Calculated properties

HSE06 on r2SCAN geometries predicts that Si-site Te at a perfect (undissociated) screw dislocation in silicon (#227) (Burgers vector 1/2⟨110⟩, line along ⟨110⟩, core structure: glide set, reconstructed with a double period, one defect per 15.4 Å of line) (remark: the same calculation in r2SCAN missed its lab check) has a defect–dislocation interaction energy at EF = Eg/2 above the VBM, attraction counted as positive, charge +1 at the core and +2 in bulk of 0.79 eV, a binding energy to the dislocation in charge state +2 (positive = attractive) of 0.44 eV, a binding energy to the dislocation in charge state +1 (positive = attractive) of 0.98 eV and a binding energy to the dislocation in charge state 0 (positive = attractive) of 1.36 eV.

RPBE//r2SCAN+rVV10 predicts that the etch step (*Si)3CH + O(g) → (*Si)3C• + OH(g) (O• taking H) on H-terminated 4H-SiC(000-1), one H per top C atom (0.98 nm² surface cell) (remark: r2SCAN+rVV10 missed its lab check on barriers; on the hexagonally stacked one of this polytype's two terraces; semilocal DFT tends to lower or remove radicals' barriers; the gas has taken charge in one state, which semilocal DFT tends to put too low) has an energy barrier from the adsorbed state of 0.01 eV.

r²SCAN predicts that Re on Cd's site in zinc-blende CdTe (F-43m) (net spin 0 μB at charge +1 and 1 μB at charge 0, in a metastable form at charge 0) (remark: a lower electronic state was found) has a mass-weighted displacement ΔQ between charge states +1 and 0 of 4.31 amu^½ Å and a maximum atomic displacement between charge states +1 and 0 of 0.18 Å.

r2SCAN+rVV10 gives the reaction F* + SiMe3* → SiMe3F (ligand's removal by a reducing agent's fragment; following SiMe3F → SiMe3* + F*; the grafted Si is bonded to one Pt of the surface) on unpassivated Pt(111) surface (1.07 nm² surface cell) (remark: its electronic state is in doubt) a ZPVE correction to the activation barrier of -0.03 eV and a change in the reaction energy on including ZPE, with the products fully separated of 0.02 eV.

harmonic transition-state theory on rev-vdW-DF2 gives the reaction IrO(EtCp)* → IrO* + (EtCp)* on Ir(100) (remark: this method missed its lab check on barriers; an adsorbate's ring lies on the surface, and has nearly left its metal) a log10(kf/s⁻¹) at 200 °C of 9.0, a log10(kf/s⁻¹) at 300 °C of 9.9 and a log10(kf/s⁻¹) at 400 °C of 10.5.

GGA-PBEsol gives interstitial B at the coincidence interface of Al3Sc(111) with Si-terminated 3C-SiC(111) (Γ = 1/1.16 atoms/nm², 4:13 interface supercell, twisted by 13.9°, SiC lattice strained 4.1% and 4.1%) (remark: the same calculation in r2SCAN missed its lab check; an idealized interface, with no sites tried inside the SiC; the conductor would break within itself first) a Rice-Wang strengthening energy per solute atom (positive = strengthening, negative = embrittling), solute remaining on the Al3Sc surface of 0.10 eV.

r2SCAN+rVV10 gives a supported In_6 cluster on 1L HfS2 (1T polytype) (without surface reaction) (remark: this method missed its lab check; a larger cell may hold a lower, longer shape) an energy of the non-flat (heaped or upright) geometry referenced to the flat-lying geometry of 0.39 eV.

r2SCAN ΔSCF on r2SCAN+rVV10 geometries gives a C atom (bonded to 2 H, C and Ga, and to Al of the surface) of intact adsorbed GaEt3 on bare AlN(10-10) (coverage 1.08 per nm²) (remark: not checked against measurements; at best metastable, as a reacted form is lower) a C 1s binding energy shift referenced to C bonded to 2 H, C and Ga in gaseous triethylgallium of -0.44 eV, an initial-state C 1s shift relative to C bonded to 2 H, C and Ga in triethylgallium vapour of 0.93 eV and a final-state (screening) part of the C 1s shift (relative to C bonded to 2 H, C and Ga in gaseous GaEt3) of -1.37 eV.

r²SCAN gives Va_Zr in zirconium silicate (#141) (spin-polarized, total moment 0 μB at charge state -2 and 1 μB at charge state -3) (remark: a lower electronic state was found; one charge is never the lowest (negative U); such energies were too low in their lab check) a vertical defect-to-conduction-band transition energy, initial charge -3 of 5.08 eV and a vertical photoluminescence energy for hole capture at charge -3 of 0.16 eV.

PBE0-D3(BJ)//ωB97X-D3(BJ) gives the gas-phase ligand exchange MoH2(EtCp)2 + AlH3 → MoH3(EtCp) + AlH2(EtCp) (remark: not checked against measurements) a 298 K enthalpy of the transition structure for elementary step 1 of 2 on the singlet PES relative to infinitely separated reactants of 71.2 kJ/mol.

r2SCAN+rVV10 gives wurtzite AlN with Be on 25% of the cation sites and Ti on 25% of the cation sites (stress-free, one quasi-random Al24Be12Ti12N48 cell) (remark: the same calculation in HSE06 missed its lab check) a calculated band-gap energy (counting any defect levels) of 2.02 eV.

r2SCAN+rVV10//rev-vdW-DF2 gives the reaction Ni(cyclo[C(CHCH3)CHCHCHCH])* → Ni* + cyclo[C(CHCH3)CHCHCHCH]* on Al-terminated Ni2Al3(10-11) (remark: this method puts whole depositions too far uphill) an energy of reaction with all species adsorbed separately of 0.89 eV.